{"formula": "MAX-phase V2GaC", "case": "Ni_{Ga} center, 1/8 substitution", "xc": "r²SCAN", "substitutional energy [eV]": 0.94}
{"formula": "L12 Pt3Ag", "sg": "Pm-3m", "case": "V substituting for Ag, 1 in 8", "xc": "GGA-PBEsol", "remark": "doubtful", "substitutional energy [eV]": -2.37}